{"formula": "Cu3PO4", "sg": "P-3m1", "xc": "r2SCAN", "electron effective mass in the ab plane [m_e]": 0.59, "me* along c [m_e]": 7.2}
{"formula": "Tl4Cd3F10", "sg": "I4/mmm", "xc": "r2SCAN", "electron effective mass in the ab plane [m_e]": 0.60, "me* along c [m_e]": 3.1}
{"formula": "Zr2(PO4)2(SeO4)", "sg": "Cc", "xc": "r2SCAN", "conduction-band effective mass along the bc-plane normal [m_e]": 0.77, "me* along c [m_e]": 5.4, "effective mass of electrons along the crystallographic b axis [m_e]": 5.8}
{"formula": "AgRhF4", "sg": "Cmmm", "xc": "r2SCAN", "effective mass of electrons along the crystallographic b axis [m_e]": 3.5, "me* along c [m_e]": 4.4}
{"formula": "LiCuPaS3", "sg": "P21/m", "xc": "r2SCAN", "effective mass of electrons along the crystallographic b axis [m_e]": 8.7, "conduction-band effective mass at 3° from [101] [m_e]": 12}
{"formula": "Zn2VN3", "sg": "Cmc21", "xc": "r2SCAN", "me* along c [m_e]": 0.69, "a-axis electron effective mass [m_e]": 0.91, "effective mass of electrons along the crystallographic b axis [m_e]": 1.1}
{"formula": "PdCl4", "sg": "C2/c", "xc": "r2SCAN+rVV10", "effective electron mass at 11° to the ab-plane normal [m_e]": 1.6, "effective mass mn* for electrons 11° away from the a axis [m_e]": 6.5, "effective mass of electrons along the crystallographic b axis [m_e]": 9.8}
{"formula": "C22H32S4", "sg": "P-1", "xc": "r2SCAN+rVV10", "electron effective mass at 13° from the normal to the ac plane [m_e]": 2.3, "effective mass mn* for electrons 12° away from the a axis [m_e]": 5.3}
{"formula": "PbO2", "sg": "I4/m", "xc": "r2SCAN", "electron effective mass in the ab plane [m_e]": 0.35, "me* along c [m_e]": 0.24}
{"formula": "AgHg5O6", "sg": "P-1", "xc": "r2SCAN+rVV10", "conduction-band effective mass at 4° from [110] [m_e]": 0.89, "conduction-band effective mass at 14° from [1−10] [m_e]": 1.8, "effective electron mass at 14° to the ab-plane normal [m_e]": 3.7}
{"formula": "AgCuZrSe3", "sg": "Cmcm", "xc": "r2SCAN", "a-axis electron effective mass [m_e]": 0.31, "effective mass of electrons along the crystallographic b axis [m_e]": 0.54, "me* along c [m_e]": 2.8}
{"formula": "NaLaTeS", "sg": "R-3m", "xc": "r2SCAN+rVV10", "electron effective mass in the ab plane [m_e]": 1.0, "me* along c [m_e]": 11}